First-principles data

MACE-MPA-0 (machine-learned potential) predicts that tetragonal Zr2Fe2GeSb (I-42d, #122) has a heat of formation of -0.4 eV per atom.

SevenNet-l3i5 (machine-learned potential) predicts that orthorhombic Nb2SbO7F (Cmmm, #65) (biaxial ε_∥ = -3%, (001) plane) has an average volume per atom of 12 Å³/atom.